Simulation summary

Within r2SCAN+rVV10, KAs4O6Cl (P6/mmm) is found to have a theoretical density of 3.76 g/cc, a signed distance to the hull of all other phases (positive above) of -12 meV per atom and a cohesive energy of the solid of 4.11 eV per atom.
Within r2SCAN+D3, AgHgSBr (Pmma) is found to have a theoretical density of 6.64 g/cc and a signed distance to the hull of all other phases (positive above) of -16 meV per atom. In the lab, AgHgSBr (orthorhombic) shows a density of 6.59 g/cm³ (X-ray density).
Mn2CrO6 (P42/mnm) was studied in r2SCAN+U, where its theoretical density equals 5.12 g/cc.
cryolite-type Na3YCl6 was studied in DFT-r2SCAN, where its theoretical density equals 2.46 g/cc, its signed distance to the hull of all other phases (positive above) equals 0 meV per atom and its cohesive energy of the solid equals 3.83 eV per atom.